Computed values

With TM, we obtain for the Sr-Pd-Zn-Ga compound SrPdZnGa in R3m a near-Fermi-level density of states (DOS, window half-width ≈ 0.2 eV) of 0.494 states/eV per atom and a Fermi-surface average of v_F of 5.109 10⁵ m/s.

With PBEsol+U+SOC, we obtain for the lithium manganese tin selenide Li2MnSnSe4 in I-4 (ε_biax = +3% in the (001) plane) a largest single-site spin moment (m_max) of 4.571 Bohr magnetons and a largest magnitude of the atomic orbital moment μ_L of 0.006 Bohr magnetons.

Calculations on the niobium chromium silicide NbCr2Si in Ama2 (using the Ta2NbSi cell parameters) with HISS yield a calculated band-gap energy of 0.00 eV.

With DFT-LDA, we obtain for Hf2La2O5Se2 in I4/mmm a calculated minimum direct energy gap of 1.631 eV.

With r2SCAN meta-GGA, we obtain for the scandium zirconium nitride ScZrN in P-6m2 a near-Fermi-level density of states (DOS, window half-width ≈ 0.2 eV) of 0.336 states/eV per atom, an intraband plasma frequency ω_p (isotropic average) of 2.179 eV, a basal-plane Drude plasma energy ħω_p of 2.485 eV, an unscreened plasma frequency along c of 1.374 eV, a direction-averaged ρλ of 34.90 10⁻¹⁶ Ω m² and an in-plane ρλ product of 29.44 10⁻¹⁶ Ω m².

With GW (G₀W₀@HSE06), we obtain for ScAuGe in F-43m (-0.8% uniaxial strain along [111]) a calculated band-gap energy of 0.42 eV.

Calculations on TeSe2 in R-3m with optPBE-vdW yield a mean atomic volume of 29.6 A^3/atom.

With CHGNet 0.3.0 (machine-learned potential), we obtain for the Ba-Cu-Au compound Ba2CuAu in P6_3/mmc (uniaxial [1-100] strain of -1.5%) a softest optical mode frequency at q = 0 (negative if unstable) of 11.12 cm^-1.

With HSE06 hybrid DFT, we obtain for the Co-Pt-Al compound CoPt3Al4 in R3 (external pressure of 3 GPa) a near-Fermi-level density of states (DOS, window half-width ≈ 0.2 eV) of 0.430 states/eV per atom.

With HSE06 hybrid DFT, we obtain for Nb3MoCN2 in Immm a near-Fermi-level density of states (DOS, window half-width ≈ 0.2 eV) of 0.302 states/eV per atom.

Calculations on Mg2SeS in P4/nmm (4:4 superlattice) with MS-PBEl yield a calculated band-gap energy of 2.67 eV.

With r2SCAN meta-GGA, we obtain for the magnesium mercury zinc sulfide MgHg2Zn3S6 in Cm a formation energy per atom of -0.84 eV atom⁻¹.